| Compound | Symmetry | Functional | Result |
|---|---|---|---|
| KH5 | Imm2 | r2SCAN with spin–orbit coupling | SOC-induced valence-band spin splitting 0.00 meV; conduction band spin-splitting energy 0.00 meV |
| Ca2AcPaP4 | P2/m, No. 10 | r2SCAN with spin–orbit coupling | SOC-induced valence-band spin splitting 0.00 meV; spin-splitting parameter α of the valence band 0.00 eV Å; conduction band spin-splitting energy 0.00 meV; CB spin-splitting coefficient α 0.00 eV Å |
| Ba2HfO2S2 | I4/mmm | r2SCAN with spin–orbit coupling | SOC-induced valence-band spin splitting 0.00 meV; spin-splitting parameter α of the valence band 0.00 eV Å; conduction band spin-splitting energy 0.00 meV; CB spin-splitting coefficient α 0.00 eV Å |
| AlAsSe3 | C2/m, No. 12 | r2SCAN with spin–orbit coupling | SOC-induced valence-band spin splitting 0.00 meV; spin-splitting parameter α of the valence band 0.00 eV Å; conduction band spin-splitting energy 0.00 meV; CB spin-splitting coefficient α 0.00 eV Å |
| C17H18N2O | P21 | r2SCAN with spin–orbit coupling | SOC-induced valence-band spin splitting 0.00 meV; conduction band spin-splitting energy 0.00 meV |
| NaTl3Zn2F8 | P-3m1, No. 164 | r2SCAN with spin–orbit coupling | SOC-induced valence-band spin splitting 0.00 meV; spin-splitting parameter α of the valence band 0.00 eV Å; conduction band spin-splitting energy 0.00 meV; CB spin-splitting coefficient α 0.00 eV Å |
| Mg3CdO4 | Pmn2_1, No. 31 | r2SCAN with spin–orbit coupling | SOC-induced valence-band spin splitting 0.00 meV; conduction band spin-splitting energy 0.00 meV |
| Sr5Sn2P6 | Pbam, No. 55 | r2SCAN with spin–orbit coupling | SOC-induced valence-band spin splitting 0.00 meV; spin-splitting parameter α of the valence band 0.00 eV Å; conduction band spin-splitting energy 0.00 meV; CB spin-splitting coefficient α 0.00 eV Å |
| Rb2MoO2S2 | C2/c, No. 15 | r2SCAN with spin–orbit coupling | SOC-induced valence-band spin splitting 0.00 meV; spin-splitting parameter α of the valence band 0.00 eV Å; conduction band spin-splitting energy 0.00 meV; CB spin-splitting coefficient α 0.00 eV Å |
| Hf(SO4)2·4H2O | Fddd, No. 70 | r2SCAN with spin–orbit coupling | SOC-induced valence-band spin splitting 0.00 meV; spin-splitting parameter α of the valence band 0.00 eV Å; conduction band spin-splitting energy 0.00 meV; CB spin-splitting coefficient α 0.00 eV Å |
| KAg2Be2F7 | R32, No. 155 | r2SCAN with spin–orbit coupling | SOC-induced valence-band spin splitting 28 meV; conduction band spin-splitting energy 0.00 meV |
| paradamite (Zn2(AsO4)(OH)) | - | r2SCAN with spin–orbit coupling | SOC-induced valence-band spin splitting 0.00 meV; spin-splitting parameter α of the valence band 0.00 eV Å; conduction band spin-splitting energy 0.00 meV; CB spin-splitting coefficient α 0.00 eV Å |